crystal  symmetry  case  method  remark  result
Sr3NbN3  Cmcm  -  PBEsol  -  cell volume per atom 19.6 Å^3/atom
Cu6SnMoS8  F-43m, No. 216  8 GPa  LC-ωPBE  -  calculated VBM–CBM gap 6.31 eV
Ag5FCl4  I4/mmm, No. 139  -  GFN1-xTB (tight binding)  -  cell volume per atom 21.9 Å^3/atom
PtNi2In4  R-3m, No. 166  +1.5% [0001] uniaxial strain  r2SCAN  -  cell length a 4.130 Å; c-axis lattice parameter 27.45 Å; theoretical density 9.479 g/cm³; ⟨dNN⟩ 2.635 Å; shortest Pt nearest-neighbour distance 2.622 Å; longest Pt–neighbour distance in the first coordination sphere 2.766 Å
CuMoFe2Pt4  P4/mmm  +1.5% biaxial strain in the (001) plane, other dimensions held  HSE06  -  calculated VBM–CBM gap 0.00 eV
MgAg2SnTe3Se  Cm  -  PBE0  doubtful: it includes the strain energy of another functional's geometry  total energy with respect to the Cm configuration with 50% unlike-atom pairs -0.425 meV per atom
RhNi7  Fm-3m  -2.4% biaxial strain in the (001) plane, other dimensions held  r2SCAN  -  calculated VBM–CBM gap 0.00 eV
Na2AuGaF6  C2/m  -  LDA  -  effective mass of electrons 0.80 m₀
Ba3Mn2O5  Immm, No. 71  fixed Ba3Cu2O5 cell  HSE06  -  max. atomic spin moment ms 3.588 Bohr magnetons
ScPt5Sb  P4/mmm  -  LDA  -  density of states N(E) averaged over approximately EF ± 0.2 eV 0.175 states/eV per atom
Ni5Ag3  Pmm2, No. 25  -  AM05  doubtful: it includes the strain energy of another functional's geometry  formation energy 0.30 eV per atom
NiCo4Ge2  R-3m, No. 166  +0.75% isotropic strain within the (0001) plane  HSE06  -  density of states N(E) averaged over approximately EF ± 0.2 eV 0.446 states/eV per atom; DOS spin polarization near EF -47.32 %; max. atomic spin moment ms 1.610 Bohr magnetons
SrCd5Bi4  P-3m1  -  r2SCAN  -  cell length a 4.758 Å; c-axis lattice parameter 15.84 Å; theoretical density 7.944 g/cm³; ⟨dNN⟩ 3.058 Å; shortest Cd nearest-neighbour distance 2.982 Å; longest Cd–neighbour distance in the first coordination sphere 3.317 Å
ScHfSb  P4/nmm, No. 129  -  r2SCAN  -  density of states N(E) averaged over approximately EF ± 0.2 eV 0.773 states/eV per atom; Voigt–Reuss–Hill shear modulus 39.97 GPa; Young's modulus (Voigt–Reuss–Hill average) 105.0 GPa; stiffness matrix element C11 119.0 GPa; stiffness matrix element C12 76.25 GPa; stiffness matrix element C13 72.56 GPa
cubic double perovskite PSN  -  -  TASK  -  hole conductivity effective mass (directional harmonic mean) 0.813 m₀
Co4CuAl5  P4/mmm, No. 123  -  PET-OMat-S (machine-learned potential)  -  Voigt–Reuss–Hill shear modulus 90.61 GPa; Young's modulus (Voigt–Reuss–Hill average) 228.4 GPa; stiffness matrix element C11 248.1 GPa; stiffness matrix element C12 112.1 GPa; stiffness matrix element C13 125.2 GPa; stiffness matrix element C33 208.9 GPa